Simulation summary

Q: What does optB86b-vdW on r²SCAN geometries give for Co diffusing by the vacancy mechanism in Al₃Ni₂ (P3̄m1, No. 164) (on the Ni sublattice, in a pair with one Ni vacancy) (remark: not checked against measurements; activation energies built on it missed their lab check)?
A: The migration barrier (within the (001) plane) is 2.70 eV, the upper bound on the migration barrier (in all three dimensions) is 2.71 eV and the top of the highest hop in which the guest moves (above the lowest guest-vacancy pair) is 2.71 eV.

Task: estimate the RPBE result for diffusion of the interstitial H along the coincidence interface of tetragonal MoSi2(110) with Ru(0001) (matched at 7:19 surface cells, rotated by 4.2°, Ru strained by 1.6% and 1.3%) (remark: the same calculation in r2SCAN missed its lab check; an idealized interface).
Answer: migration barrier (along [-111]) 0.42 eV, migration barrier (in the plane, perpendicular to [-111]) 0.42 eV, migration barrier in the easiest direction minus the bulk's 0.06 eV and migration barrier in the easiest direction minus the bulk's, plus the segregation energy -0.85 eV